Simulation summary

Formula  System  Theory  Remark  Result
La,Ta-codoped polar orthorhombic HfO$_2$ (Pca2₁) with 3.12% La and 3.12% Ta on the cation sites  unstressed, disorder represented by a single Hf$_{30}$LaTaO$_{64}$ quasirandom cell  r2SCAN+rVV10  -  mean static permittivity (at fixed strain) 21.9; static permittivity along the long axis a (at fixed strain) 19.4; static permittivity along b (at fixed strain) 23.9; static permittivity along the polar axis c (at fixed strain) 22.3
Hf$_{0.5}$Zr$_{0.5}$O$_2$ (Pca2₁) doped with Ti at 6.25% of the cation sublattice  (001) film, ε$_{xx}$ = ε$_{yy}$ = +3%, single SQS cell (Hf$_{15}$Zr$_{15}$Ti$_2$O$_{64}$)  r2SCAN+rVV10  not checked against measurements  mean static permittivity (at fixed strain) 29.9; static permittivity normal to the film (at fixed strain) 31.0; mean optical permittivity 4.95; static permittivity along the long axis a (at fixed strain) 21.8; static permittivity along b (at fixed strain) 36.9; static permittivity along the polar axis c (at fixed strain) 31.0
tetragonal (P42/nmc) HfO2 with Ti on 12.5% of the cation sites  clamped to the polar phase's (001) plane at +2% biaxial strain, in its own lowest orientation, one quasi-random Hf28Ti4O64 cell  r2SCAN+rVV10  this method missed its lab check; the tetragonal cell is distorted, and is tetragonal only on average  mean static permittivity (at fixed strain) 33.5; static permittivity normal to the film (at fixed strain, with its fourfold axis in the film's plane) 38.1; lowest principal static permittivity (at fixed strain) 18.4; middle principal static permittivity (at fixed strain) 37.8; highest principal static permittivity (at fixed strain) 44.4
HfO$_2$ (Pca2₁) doped with Ce at 3.12% of the cation sublattice  unstressed, disorder represented by a single Hf$_{31}$CeO$_{64}$ quasirandom cell  r2SCAN+rVV10  -  mean static permittivity (at fixed strain) 21.5; static permittivity along the long axis a (at fixed strain) 19.2; static permittivity along b (at fixed strain) 23.3; static permittivity along the polar axis c (at fixed strain) 22.1
SrTiO$_3$ crystallized in a perovskite lattice  (001) film clamped to the lattice of SrNbO3, space group Ima2, pseudocubic axes a ≤ b, single domain at 0 K and fixed strain  LDA  the same calculation in r2SCAN+rVV10 missed its lab check; the cell is polar, so this may be a frozen ferroelectric's response; omits the quantum motion that keeps real SrTiO3 non-polar  mean static permittivity 52.1; static permittivity normal to the film 58.3; static permittivity along a 49.0; static permittivity along b 49.0; static permittivity along c 58.3
polar orthorhombic (Pca21) Hf0.5Zr0.5O2 with Al on 6.25% of the cation sites and compensating vacancies on 1.56% of the O sites  (001) film at -1% biaxial strain, one quasi-random Hf15Zr15Al2O63 cell  r2SCAN+rVV10  not checked against measurements  mean static permittivity (at fixed strain) 24.5; static permittivity normal to the film (at fixed strain) 29.4; mean optical permittivity 4.80; static permittivity along the long axis a (at fixed strain) 20.0; static permittivity along b (at fixed strain) 24.0; static permittivity along the polar axis c (at fixed strain) 29.4
monoclinic HfO$_2$, space group P21/c, doped with aluminum (6.25% of cation sites) and containing 1.56% compensating oxygen vacancies  lattice-matched to the polar phase's (001) plane under +2% biaxial strain, own minimum-energy orientation, cation disorder from a single Hf$_{30}$Al$_2$O$_{63}$ SQS  LDA  not checked against measurements  mean static permittivity (at fixed strain) 17.1; static permittivity normal to the film (at fixed strain, with its long axis in the film's plane and its twofold axis in the film's plane) 19.4; mean optical permittivity 4.85; lowest principal static permittivity (at fixed strain) 14.6; middle principal static permittivity (at fixed strain) 17.4; highest principal static permittivity (at fixed strain) 19.5
(Al, Sb) co-doped rutile TiO$_2$ with 4 Al and 4 Sb on Ti sites in 8 formula units  lowest arrangement found, stress-free, space group P-421m, the ideal rutile cell's axes a ≤ b, single domain at 0 K and fixed strain  PBEsol  the same calculation in r2SCAN+rVV10 missed its lab check; undoped rutile TiO2 comes out much too soft  mean static permittivity 11.4; static permittivity along a 12.3; static permittivity along b 12.3; static permittivity along c 9.65
polar o-phase HfO$_2$ with Ce replacing 6.25% of the cations plane by plane, in adjacent cation planes normal to its b axis  σ = 0, Hf$_{30}$Ce$_2$O$_{64}$ supercell  r2SCAN+rVV10  -  mean static permittivity (at fixed strain) 22.2; static permittivity along the long axis a (at fixed strain) 19.7; static permittivity along b (at fixed strain) 23.9; static permittivity along the polar axis c (at fixed strain) 23.0
Pca2_1 Hf$_{0.5}$Zr$_{0.5}$O$_2$:(Al,Ga) with 6.25% Al and 6.25% Ga on the cation sublattice and 3.12% charge-compensating V_O on the O sublattice  unstressed, disorder represented by a single Hf$_{14}$Zr$_{14}$Al$_2$Ga$_2$O$_{62}$ quasirandom cell  PBEsol  the polar phase is strongly distorted  mean static permittivity (at fixed strain) 25.3; static permittivity along the long axis a (at fixed strain) 21.0; static permittivity along b (at fixed strain) 26.3; static permittivity along the polar axis c (at fixed strain) 28.6
La,Al-codoped m-HfO$_2$ (P21/c), 3.12% La and 3.12% Al per cation site, compensating V_O on 1.56% of O sites  unstressed, disorder represented by a single Hf$_{30}$LaAlO$_{63}$ quasirandom cell  r²SCAN  -  mean static permittivity (at fixed strain) 18.5; lowest principal static permittivity (at fixed strain) 15.6; middle principal static permittivity (at fixed strain) 19.5; highest principal static permittivity (at fixed strain) 20.2
rutile-based superlattice of TiO$_2$ and HfO$_2$ layered parallel to the (100) plane  3 and 3 cation planes in turn, stress-free, space group P2, the ideal rutile cell's axes, single domain at 0 K and fixed strain  r2SCAN+rVV10 with PBEsol's Born charges and ε∞  this method missed its lab check; the cell is polar, so this may be a frozen ferroelectric's response; undoped rutile TiO2 comes out much too soft  mean static permittivity 39.4; static permittivity normal to the layers 36.6; static permittivity along a 36.6; static permittivity along b 45.0; static permittivity along c 36.7